DFT results

monoclinic Ca5Al2Sn5 (C2/m) by DFT (r2SCAN) → N(EF) 0.18 per eV per atom
monoclinic K3Sn(CO3)(PO4) (P2_1/m) by DFT (r2SCAN) → mean atomic volume 16.5 Å3/atom
NbNiTe5 (Cmcm) by hybrid DFT (HSE06) → computed energy gap 0.00 eV
Y3IrAl3SnSi (P-6) by DFT (r2SCAN) → electric field gradient Vzz at Y 2.70 ×10²¹ V/m², Y quadrupolar asymmetry parameter ηQ 0.27, electric field gradient Vzz at Al -2.97 ×10²¹ V/m², Al quadrupolar asymmetry parameter ηQ 0.34, magnitude of CQ(Al) 10.5 MHz, highest Al NQR frequency 3.09 MHz
orthorhombic LaRhIr (Imma) by DFT (r2SCAN) → reflectance at 450 nm 53 %, reflectance at 550 nm 61 %, reflectance at 633 nm 68 %, reflectance at 650 nm 68 %
rhombohedral Rb4KTl3I8 (R-3m) by r²SCAN+rVV10 → average Rb Bader charge 0.82 e, average K Bader charge 0.83 e, average Tl Bader charge 0.60 e, average I Bader charge -0.74 e
trigonal RhSeF (P3m1) by r²SCAN+rVV10 → K/G 1.85, longitudinal elastic wave velocity (vl) 3.83 km/s, S-wave velocity VS 2.15 km/s, mean sound velocity vm 2.39 km/s, ΘD 282 K, lower limit of lattice thermal conductivity 0.71 W/m·K
trigonal CsNaAsCl6 (P312) by r²SCAN+rVV10 → net spin moment 0.00 μB per atom
trigonal Cs3Ag2YF9 (P-3m1) by DFT (r2SCAN) → cesium 5p occupation number per atom 5.9, occupied Cs 5p band centre relative to EF -7.18 eV, silver 4d occupation number per atom 9.6, occupied Ag 4d band centre relative to EF -2.22 eV, yttrium 4d occupation number per atom 1.0, occupied Y 4d band centre relative to EF -4.76 eV
rhombohedral MgIn2IrO6 (R3) by DFT (r2SCAN) → computed energy gap 0.24 eV
monoclinic RbBeScSe3 (P2_1/m) by r²SCAN+rVV10 → computed direct band gap 1.94 eV
hexagonal Y2RhGa3 (P6_3/mmc) by DFT (r2SCAN) → ε2^inter(3 eV) 16, ε2^inter(5 eV) 8.6
orthorhombic Y3MgRhPt2Zn2 (Amm2) by DFT (r2SCAN) → ε2^inter(3 eV) 12, ε2^inter(5 eV) 6.7
triclinic AuS2Br2 (P-1) by hybrid DFT (HSE06) → computed energy gap 1.23 eV
tetragonal Li2SrOs2O7 (I4/mmm) by DFT (r2SCAN) → nearest-neighbour Os–O distance 1.88 angstrom, nearest-neighbour Li–O distance 2.01 angstrom, nearest-neighbour Sr–O distance 2.73 angstrom
orthorhombic Ni7Pt5 (Pmmm) by DFT (r2SCAN) → PDOS(EF) of nickel 3d orbitals per eV per atom of Ni 1.30, PDOS(EF) of platinum 5d orbitals per eV per atom of Pt 0.56
Fr2Al2As2O7 (Imm2) by DFT (r2SCAN) → oxygen 2p occupation number per atom 5.1, occupied O 2p band centre relative to the VBM -2.85 eV
tetragonal Pd7CuSb2 (I4/mmm) by DFT (r2SCAN) → real permittivity ε′ at 633 nm -5.6, ε″(633 nm) 17
rhombohedral YRuPd2Ga4 (R-3m) by DFT (r2SCAN) → real permittivity ε′ at 633 nm 1.6, ε″(633 nm) 18
orthorhombic La2Au (Cmc2_1) by DFT (r2SCAN) → density of states at the Fermi energy including spin-orbit interaction 0.91 per eV per atom
rhombohedral KTl2Rh3F12 (R-3m) by DFT (r2SCAN) → nearest-neighbour Rh–F distance 1.97 angstrom, nearest-neighbour Tl–F distance 2.53 angstrom, nearest-neighbour K–F distance 2.70 angstrom
tetragonal BaAg2Al6 (P4/mmm) by DFT (r2SCAN) → position of the reflectivity dip 660 nm, reflectance at the local minimum of the reflection spectrum 72 %
orthorhombic TaRuRhIr (Pmmm), 193Ir Mössbauer spectrum by DFT (r2SCAN) → Ir isomer shift relative to Ir metal 1.07 mm/s
hexagonal Sc3Rh2In4 (P-6) by DFT (r2SCAN) → ħω_p (intraband, unscreened) 2.59 eV, lowest bare plasma energy over all polarisations 1.95 eV, lowest-energy plasmon 12.77 eV, opaque-surface solar absorptance α_sol 47 %, visible transmittance T_vis at a film thickness of 10 nm 23 %, width of the hyperbolic frequency range 0.00 eV
Mg9Cu2Al3Si7 (P-6) by DFT (r2SCAN) → average Mg Bader charge 1.59 e, average Cu Bader charge -1.28 e, average Al Bader charge 1.62 e, average Si Bader charge -2.37 e
monoclinic Sr2Cu3Ga2 (C2/m) by DFT (r2SCAN) → stiffness coefficient c44 32.7 GPa, stiffness coefficient c55 21.5 GPa, stiffness coefficient c66 4.5 GPa, stiffness coefficient c15 -16.6 GPa, stiffness coefficient c25 0.6 GPa, stiffness coefficient c35 16.9 GPa
Y2Pd2Pt4Si (I4/mmm) by DFT (r2SCAN) → electric field gradient Vzz at Si 1.83 ×10²¹ V/m², Si quadrupolar asymmetry parameter ηQ 0.00
tetragonal CaSnO3 (I4/mcm), 119Sn Mössbauer spectrum by DFT (r2SCAN) → Sn isomer shift relative to CaSnO3 or SnO2 -0.01 mm/s, QS(Sn) -0.06 mm/s, electric field gradient Vzz at Sn 0.72 ×10²¹ V/m², Sn quadrupolar asymmetry parameter ηQ 0.00
monoclinic Sr4PdZn (C2/c) by DFT (r2SCAN) → Drude plasma frequency 2.36 eV, Fermi-surface rms average of vF 3.30 ×10⁵ m/s, ρ0λ product 32.7 ×10⁻¹⁶ Ω m², minimum plasma frequency 1.72 eV, highest plasma frequency ωp in any direction 2.84 eV, ρλ along the most favorable axis 24.7 ×10⁻¹⁶ Ω m²
monoclinic Ag5Zn2 (C2/c) by DFT (r2SCAN) → N(EF) 0.24 per eV per atom
monoclinic La8AuGa2 (C2/m) by DFT (r2SCAN) → stiffness coefficient c44 24.3 GPa, stiffness coefficient c55 7.0 GPa, stiffness coefficient c66 19.3 GPa, stiffness coefficient c15 1.7 GPa, stiffness coefficient c25 -4.6 GPa, stiffness coefficient c35 -2.1 GPa
tetragonal La2CeAlBr3 (P4/mmm) by r²SCAN+rVV10 → net spin moment 0.00 μB per atom